Computed values

Al_{Si}–F_{i} in 4H-SiC (space group P6_3mc) (4H polytype, charge -1, spin 1/2, on the hexagonal site of Si, about C1 symmetry, nucleus: Si with 1 F at 1.83 Å and 4 C at 1.90 to 1.93 Å, 1.9 Å from the atom with the most spin) was studied in DD-PBE0 on HSE06 geometries (remark: this charge is never the stable one; the isotropic part lacks core polarization), where its A_iso(²⁹Si) equals 19.3 MHz and its ²⁹Si anisotropic HFCC A_aniso (A∥ = A_iso + 2A_aniso) equals 0.75 MHz. S on Si's site next to S on Si's site in diamond cubic Si (space group Fd-3m) (charge +1, spin 1/2, about D3d symmetry, nucleus: Si with 4 Si at 2.35 to 2.36 Å, 4.47 Å from the atom with the most spin, mean of 6 alike) was studied in DD-PBE0 on HSE06 geometries (remark: probably depends on the cell's size; sensitive to the k-mesh; rough, as it's sensitive to the k-mesh; the isotropic part lacks core polarization), where its A_iso(²⁹Si) equals -9.08 MHz and its ²⁹Si anisotropic HFCC A_aniso (A∥ = A_iso + 2A_aniso) equals 0.04 MHz.